Calculated properties

Q: What does HSE give for substitutional C on the O site in baddeleyite (ZrO$_2$) (O site with Zr coordination number 3 and average bond distance 2.09 Å, supercell moment 2 μB for charge +2, 1 μB for charge +1, metastable atomic arrangement for charge +2) (remark: one charge is never the lowest (negative U); such values missed their lab check)?
A: The reorganization energy in charge state +2, from the optimized geometry of charge state +1 is 1.01 eV, the Huang-Rhys parameter for charge state +2, from the relaxed geometry of charge state +1 is 24, the effective phonon energy ħΩ in charge state +2, along the +2/+1 configuration coordinate is 36 meV, the reorganization energy in charge state +1, from the optimized geometry of charge state +2 is 0.97 eV, the Huang-Rhys parameter for charge state +1, from the relaxed geometry of charge state +2 is 22 and the effective phonon energy ħΩ in charge state +1, along the +2/+1 configuration coordinate is 37 meV.

Q: What does RPBE on r2SCAN geometries give for substitutional Ti on the Mo site in MoC (P-6m2, no. 187) (element-rich limits at μ$_i$ = μ$_i$(pure element) or where a vacancy formation energy reaches zero, other compounds neglected) (remark: not checked against measurements)?
A: The dissolution energy of Ti from bulk Ti (Mo-rich) is 0.07 eV and the dissolution energy of Ti from bulk Ti (C-rich) is -0.30 eV.

Q: What does RPBE give for a vacant Si site in MoSi$_2$ (I4/mmm, no. 139) (remark: the same calculation in r2SCAN missed its lab check on diffusion in compounds; may not be converged with the cell's size)?
A: The E$_f$,eff (300 °C, stoichiometric composition) is 2.11 eV.

Q: What does r2SCAN+rVV10 give for non-polar orthorhombic (Pbcn) Hf0.5Zr0.5O2 with Se on 3.12% of the anion sites (stress-free, Hf$_{16}$Zr$_{16}$O$_{62}$Se$_2$ SQS supercell, one configuration) (remark: not checked against measurements)?
A: The relative energy with respect to the ferroelectric Pca2_1 phase is 38.9 meV per formula unit.

Q: What does r2SCAN+rVV10 give for an antiparallel bilayer of WGe2N4 in AbBcBbA CbBaBbC stacking (stacking written from the bottom layer up, anion sites capitalized) (remark: not checked against measurements)?
A: The valence band edge vs. the vacuum level above the top surface (at 0.06 of the way along Γ→K) is -5.280 eV, the share of the VBM partial charge density in layer 1 from the bottom is 50 %, the share of the VBM partial charge density in layer 2 from the bottom is 50 %, the conduction band minimum at K relative to the top vacuum level is -3.948 eV, the proportion of the conduction-band-edge state localised in layer 1 from the bottom is 50 % and the proportion of the conduction-band-edge state localised in layer 2 from the bottom is 50 %.

Q: What does DD-PBE0 on HSE06 geometries give for the complex formed by substitutional Zn on the Al site and substitutional Zn on the Al site in w-AlN (charge -1, spin 1/2, about Cs symmetry, nucleus: Al with 4 N at 1.87 to 1.91 Å, 4.36 Å from the atom with the most spin, mean of 2 alike)?
A: The ²⁷Al nuclear quadrupole coupling constant (NQCC) is 3.20 MHz and the spin density integrated over the atom's Voronoi cell is 0.002 electrons.

Task: estimate the HSE result for Ir on Zn's site in MgZnSe2 (P-4m2) (an ordered alloy).
Answer: full width at half maximum of the emission band at 300 K for electron capture at charge +1 0.39 eV

Q: What does RPBE//r2SCAN+rVV10 give for the etch step (*O)3Si(CH3) + HF(g) + H2O(g) → (*O)3SiF + CH4(g) + H2O(g) (HF replacing CH3, with H2O as the proton's relay) on α-cristobalite SiO2(101) with 4.9 single silanols per nm² (1.63 nm² cell) (remark: not checked against measurements; other bonds change too)?
A: The net energy change from isolated reactants to isolated products is -1.42 eV, the energy change on forming the adsorbed products from the separated reactants is -1.44 eV and the combined desorption energy of the two volatile products is 0.02 eV.

Q: What does r2SCAN on HSE06 geometries give for Au on Si's site next to interstitial vanadium (V, which isn't a vacancy) in diamond cubic Si (Fd-3m) (charge +2, spin 1, about C2v symmetry, nucleus: Si with 4 Si at 2.35 to 2.42 Å and 1 V at 2.77 Å, 2.77 Å from the atom with the most spin, mean of 4 alike) (remark: the isotropic part lacks core polarization)?
A: The ²⁹Si isotropic hyperfine coupling constant is -3.55 MHz and the b(²⁹Si) (A∥ = a + 2b) is -4.47 MHz.

Q: What does HSE give for aluminum substituting for hafnium near the interface of amorphous HfO$_2$ on amorphous Al$_2$O$_3$ (a-HfO$_2$ side, 5.5 Å from interface 2, site with 6 O nearest neighbors) (remark: one site in one model; involves a charge at which the stack's own anions bond to each other; this method missed its lab check)?
A: The (+1/-1) charge transition level above the VBM of amorphous HfO$_2$ is 1.11 eV, the (+1/-1) charge transition level below the CBM of amorphous HfO$_2$ is 4.45 eV, the (+1/-1) charge transition level above the VBM of amorphous Al$_2$O$_3$ is 0.84 eV and the (+1/-1) charge transition level below the CBM of amorphous Al$_2$O$_3$ is 4.59 eV.

Q: What does r2SCAN + T-matrix give for an interstitial Ta atom in zinc blende BAs (defect charge of +1) (remark: not checked against measurements)?
A: The ν$_{res}$, lowest resonant scattering frequency of phonons, sharp or broad, from phase shifts is 2.7 THz.

Q: What does r2SCAN ΔSCF on r2SCAN+rVV10 geometries give for a Cl atom (bonded to Mo, and to Ti of the surface; one of 4 alike) of intact adsorbed MoCl5 on bare C54-phase TiSi$_2$(001) (surface concentration Γ = 0.64 nm⁻²) (remark: not checked against measurements; the thin slab distorts; the surface is metastable, as it has a lower form; at best metastable, as a reacted form is lower)?
A: The Cl 2p3/2 binding energy shift relative to Cl bonded to H in gas-phase HCl (work function of the adsorbate-free surface added) is -5.08 eV, the Cl 2p3/2 BE shift, initial-state part (adsorbate-free surface WF added, reference: Cl bonded to H in gas-phase HCl) is -0.91 eV and the Cl 2p3/2 BE shift due to final-state effects, referenced to Cl bound to H in HCl vapor (WF of the adsorbate-free surface added to the BE) is -4.17 eV.